{"compound": "TaSiC2", "space_group": "P3m1, trigonal", "method": "MACE-MPA-0 (machine-learned potential)", "remark": "without LO-TO splitting", "ω_max(Γ) [1/cm]": 593}